Computed values

crystal & symmetry & system & theory & remark & result \\
\hline
Au2 Ba1 Ga2 & I4/mmm & +2.25% strain along [001], no Poisson relaxation & rSCAN & - & average DOS within approximately ±0.2 eV of the Fermi level 0.524 states/eV per atom \\
Cu1 Ge2 Ru1 Sr1 & I-4m2 & - & PBEsol & - & average DOS within approximately ±0.2 eV of the Fermi level 0.626 states/eV per atom; G$_H$ 40.35 GPa; Hill-averaged Young's modulus 104.2 GPa; elastic constant C$_{11}$ 142.7 GPa; elastic constant C$_{12}$ 49.44 GPa; elastic constant C$_{13}$ 67.85 GPa \\
ReGa & P213 & - & r²SCAN & - & average DOS within approximately ±0.2 eV of the Fermi level 0.777 states/eV per atom \\
LiMoOsAl & F-43m & - & LDA & - & average DOS within approximately ±0.2 eV of the Fermi level 0.131 states/eV per atom \\
B2 Mo2 W1 & P4/mbm & - & BEEF-vdW & - & average DOS within approximately ±0.2 eV of the Fermi level 0.491 states/eV per atom \\
Bi1 Ni1 Pd1 & P-62m & - & r2SCAN+rVV10 & doubtful & average DOS within approximately ±0.2 eV of the Fermi level 0.432 states/eV per atom \\
Ir1 Sr1 Zn2 & R3m & biaxially strained by -1.5% in the (0001) plane & r²SCAN & - & average DOS within approximately ±0.2 eV of the Fermi level 0.443 states/eV per atom; avg. Fermi velocity v$_F$ 4.350 10⁵ m/s; strain energy per atom 7.170 meV/atom; average of the two in-plane principal stresses (tension taken as positive) -3.485 GPa \\
TaVGa2 & Amm2 & -0.8% biaxial strain in the (001) plane & HSE06 & - & average DOS within approximately ±0.2 eV of the Fermi level 0.214 states/eV per atom; avg. Fermi velocity v$_F$ 4.293 10⁵ m/s; strain energy per atom 1.668 meV/atom; average of the two in-plane principal stresses (tension taken as positive) -2.186 GPa \\
B1 Ca2 Co2 Si1 & Immm & biaxially strained by -3% in the (100) plane & HISS & - & average DOS within approximately ±0.2 eV of the Fermi level 0.249 states/eV per atom; average of the two in-plane principal stresses (tension taken as positive) -5.690 GPa \\
Zr2MoAu & P4/mmm & +1.5% shear strain between [100] and [001] & r2SCAN+SOC & - & average DOS within approximately ±0.2 eV of the Fermi level 0.749 states/eV per atom; avg. Fermi velocity v$_F$ 3.863 10⁵ m/s; strain energy per atom 0.279 meV/atom; τ 0.394 GPa \\
Al1 Sb1 & P6$_3$/mmc & - & r2SCAN+D3(BJ) & doubtful & average DOS within approximately ±0.2 eV of the Fermi level 0.305 states/eV per atom \\
Ta1 W5 & Cmmm & - & HISS & - & average DOS within approximately ±0.2 eV of the Fermi level 0.213 states/eV per atom; G$_H$ 160.4 GPa; Hill-averaged Young's modulus 413.3 GPa; ν$_{VRH}$ 0.288; polycrystalline longitudinal sound velocity 5.324 km s⁻¹; isotropic aggregate V$_S$ 2.905 km s⁻¹ \\
Ru1 V5 & Cmmm & biaxially strained by -1.5% in the (100) plane & LDA & - & average DOS within approximately ±0.2 eV of the Fermi level 0.907 states/eV per atom \\
Mo2AlC & P63/mmc & on the lattice of Ta2AlC & r2SCAN+SOC & - & average DOS within approximately ±0.2 eV of the Fermi level 0.555 states/eV per atom \\
Bi1 O6 Pb1 Pt1 & P312 & biaxially strained by -1.2% in the (0001) plane & vdW-DF3-opt2 & - & average DOS within approximately ±0.2 eV of the Fermi level 0.342 states/eV per atom; strain energy per atom 2.652 meV/atom; average of the two in-plane principal stresses (tension taken as positive) -2.404 GPa \\
Al6 Y2 Zr1 & P6/mmm & - & revTPSS & - & average DOS within approximately ±0.2 eV of the Fermi level 0.324 states/eV per atom \\
Ge2 P1 Ti3 Zr3 & P-62m & - & HISS & - & average DOS within approximately ±0.2 eV of the Fermi level 0.172 states/eV per atom \\
PtAg3 & Pm-3m & -1% uniaxial strain along [001] & vdW-DF2 & - & average DOS within approximately ±0.2 eV of the Fermi level 0.286 states/eV per atom; avg. Fermi velocity v$_F$ 9.822 10⁵ m/s; strain energy per atom 0.339 meV/atom; σ$_{uniaxial}$ (tensile > 0) -0.464 GPa \\
Cd1 Te2 Zn1 & P3m1 & - & LDA & - & average DOS within approximately ±0.2 eV of the Fermi level 0.456 states/eV per atom \\
Lu1 Mo5 & P4/mmm & - & r²SCAN & - & average DOS within approximately ±0.2 eV of the Fermi level 0.728 states/eV per atom; G$_H$ 89.63 GPa; Hill-averaged Young's modulus 231.7 GPa; elastic constant C$_{11}$ 356.0 GPa; elastic constant C$_{12}$ 121.5 GPa; elastic constant C$_{13}$ 112.5 GPa \\
In4 P1 Sb3 & R3m & -4.5% biaxial strain parallel to (0001), zero out-of-plane strain & HSE06 & - & average DOS within approximately ±0.2 eV of the Fermi level 0.022 states/eV per atom; strain energy per atom 53.20 meV/atom; average of the two in-plane principal stresses (tension taken as positive) -6.397 GPa \\
Al4 N1 P2 Sb1 & P-4m2 & - & SOGGA & - & average DOS within approximately ±0.2 eV of the Fermi level 0.045 states/eV per atom \\
Ag1 Cr1 Te4 & P2/m & - & LDA & not the ground state & average DOS within approximately ±0.2 eV of the Fermi level 0.423 states/eV per atom; degree of spin polarisation around E$_F$ -21.11 %; largest on-site spin moment 2.757 μB \\
Sr2Au4ZnGaIn2 & C222 & - & SOGGA & - & average DOS within approximately ±0.2 eV of the Fermi level 0.459 states/eV per atom \\